Calculated properties

MACE-MPA-0 (machine-learned potential) gives RuO2 in P42/mnm an energy relative to the Pa-3 structure of -113.5 meV/atom.
MACE-MPA-0 (machine-learned potential) predicts that cubic MgO2 in #225 has an energy relative to the Pa-3 structure of 560.4 meV/atom.
DFT (PBE) predicts that hexagonal NiTe2 in #194 (remark: doubtful: it includes the strain energy of another functional's geometry) has an energy relative to the Pa-3 structure of 61.77 meV/atom.
DFT (PBEsol) predicts that CuBr in P63mc has an energy relative to the Pa-3 structure of -33.59 meV/atom.
PW91 predicts that HfO2 in Pbcn (remark: doubtful: it includes the strain energy of another functional's geometry) has an energy relative to the Pa-3 structure of -127.8 meV/atom.